First-principles data

According to HSE, Cd substituting for Sb in Ni2SnSb (Pmmn) (1 in 8) has an energy of substitution of 1.1 eV. At the PET-OMat-S (machine-learned potential) level, Hg incorporated on the Cd sublattice in tetragonal K2NaCdF6 (No. 87) (1 of 4 replaced) shows an energy of substitution of 1.8 eV. According to N12, Fe incorporated on the Co sublattice in trigonal CoSi4 (No. 152) (1 of 6 replaced) has an energy of substitution of -0.1 eV. At the GGA-PBEsol level, Sn incorporated on the Zn sublattice in stannite Cu2ZnSiTe4 (1 of 4 replaced) shows an energy of substitution of 1.4 eV. According to GGA-PBEsol, Hf incorporated on the Ca sublattice in hexagonal CaMg3 (No. 194) (1 of 12 replaced) has an energy of substitution of 1.1 eV. At the r²SCAN+D3(BJ)-ATM level, Ag incorporated on the Cd sublattice (site 2 of 2) in trigonal Cd2ZnSe3 (No. 156) (1 of 8 replaced) shows an energy of substitution of 1.9 eV. At the MACE-MPA-0 (machine-learned potential) level, S incorporated on the O sublattice in tetragonal SrCu2O4 (No. 88) (1 of 16 replaced) shows an energy of substitution of 2.1 eV. According to PET-OMat-S (machine-learned potential), Ti incorporated on the Sc sublattice in rhombohedral ScZr3Co8 (No. 160) (1 of 4 replaced) has an energy of substitution of 0.2 eV. According to HSE, Pt incorporated on the Ge sublattice in stannite-type CZGS (1 of 4 replaced) has an energy of substitution of 2.7 eV. At the r²SCAN+rVV10 level, Ni incorporated on the Al sublattice (site 1 of 5) in tetragonal Sr2AuAl7 (No. 99) (1 of 28 replaced) shows an energy of substitution of 0.1 eV. According to GGA-PBEsol, Cr incorporated on the Ti sublattice (site 1 of 2) in rhombohedral Ti4NbC3N2 (No. 166) (1 of 16 replaced) has an energy of substitution of 2.6 eV. According to r²SCAN, P substituting for As in Rb2SnAs2 (Ibam) (1 in 12) has an energy of substitution of 0.2 eV. At the r²SCAN level, N incorporated on the O sublattice (site 3 of 3) in triclinic BaRu2O8 (No. 2) (1 of 24 replaced) shows an energy of substitution of 2.4 eV. According to r²SCAN, Zr incorporated on the Ta sublattice in tetragonal TaNi2Al5 (No. 139) (1 of 5 replaced) has an energy of substitution of -1.0 eV. According to PET-OMAD-S (machine-learned potential), Cd incorporated on the Ag sublattice (site 2 of 4) in tetragonal Ag9Ga2Sn (No. 123) (1 of 18 replaced) (remark: doubtful: it relaxed to a cell whose proportions differ from the given one's by over 8%) has an energy of substitution of 0.0 eV. At the DFT-LDA level, Ni incorporated on the Sc sublattice (site 2 of 2) in orthorhombic Sc2S3 (scandium sesquisulfide) (No. 70) (1 of 16 replaced) (remark: doubtful: it includes the strain energy of another functional's geometry) shows an energy of substitution of 6.1 eV. According to AM05, Ru substituting for Ir in Sr2IrCoSi2 (P-4m2) (1 in 4) (remark: doubtful: it includes the strain energy of another functional's geometry) has an energy of substitution of 0.6 eV. At the r²SCAN level, Pb incorporated on the Cr sublattice in monoclinic Ca2CrTaO6 (No. 12) (1 of 4 replaced) (remark: not the ground state; doubtful) shows an energy of substitution of 6.0 eV. At the r²SCAN level, Zr incorporated on the Fe sublattice in L12 FePt3 (No. 221) (1 of 8 replaced) (remark: not the ground state) shows an energy of substitution of -3.2 eV. According to DFT-LDA, Te incorporated on the I sublattice (1-fold site) in rhombohedral AgTl2I3 (No. 148) (1 of 18 replaced) (remark: doubtful: it includes the strain energy of another functional's geometry) has an energy of substitution of 2.0 eV. According to HSE, W incorporated on the Nb sublattice in rhombohedral Hf3NbMo2N6 (No. 146) (1 of 4 replaced) has an energy of substitution of 1.6 eV. According to rVV10, Tl substituting for In in InGaSe2 (Pmma) (1 in 8) has an energy of substitution of 0.7 eV. According to MS1, Ir incorporated on the Ag sublattice in φ-AgIn2 (No. 140) (1 of 8 replaced) (remark: doubtful: it includes the strain energy of another functional's geometry) has an energy of substitution of -0.3 eV. According to GGA-PBEsol, Pb incorporated on the Ga sublattice in cubic W3Ga (No. 223) (1 of 8 replaced) has an energy of substitution of 3.0 eV.